1. Mo(CH3C(O)CC(CH3)O) moiety bound to the (110) face of elemental molybdenum: RPBE//rev-vdW-DF2 (remark: the same calculation in rev-vdW-DF2 missed its lab check) formation energy (reference phases: Mo(s), CH4(g), H2O(g), H2(g)) 6.04 eV
2. F_O defect in melt-quenched amorphous InGaZnO4 (quench rate: 3 K/ps), O site coordinated by one Ga (1.90 Å), two Zn (1.92, 2.01 Å) and one In (2.30 Å) in the pristine host, Fermi level at CBM, relative to ½F2 and ½O2: HSE06 (relaxed in HSE06) (remark: a learned potential made the glass; not checked against measurements; one site in one model) E^f (q = +1) -0.48 eV
3. CHCHCHCO on the (0001) surface of ruthenium: rev-vdW-DF2 (remark: this method missed its lab check) ΔE_form with CH4, H2O and H2 gases as the energy reference 3.33 eV